First-principles data

We ran r2SCAN+rVV10 on the etch step (*O)3SiF + HF(g) + H2O(g) → (*O)2SiF2 + *OH + H2O(g) (HF breaking the Si-O back bond, with H2O as the proton's relay; biaxially strained by +4%) on α-cristobalite SiO$_{2}$(101) with 4.9 Q3 silanols per nm² (periodic surface cell, 1.76 nm² in area) (remark: this method missed its lab check on barriers) and found that its activation barrier (from the adsorbed state) is 0.95 eV, its transition-state energy (relative to the separated reactants) is -0.48 eV, its reverse barrier (from the adsorbed products) is 0.61 eV and its overall barrier (largest rise from any state to a later one, desorption included) is 1.02 eV. When the reaction SnH3* + H* → SnH2* + H2(g) (elimination from an adsorbed fragment; the group's H leaves with the other site's H) at two bonded surface atoms (Si-SnH3 and Si-H) on otherwise H-terminated Si(110) (simulation box cross-sectional area: 1.25 nm2) is calculated with RPBE//r2SCAN+rVV10 (remark: not checked against measurements), the activation barrier is 1.78 eV. We ran r2SCAN+rVV10 on the reaction In(CH3)3(g) → In(CH3)2* + CH3* (dissociative adsorption) at two bonded surface atoms (bare Ge and bare Ge) on otherwise H-terminated Ge(110) (slab model with a 1.36 nm² lateral cell) (remark: this method missed its lab check on barriers) and found that its activation barrier (from the adsorbed state) is 0.07 eV, its transition-state energy (relative to the separated reactants) is -0.67 eV, its reverse barrier is 1.86 eV and its overall barrier (largest rise from any state to a later one) is 0.07 eV.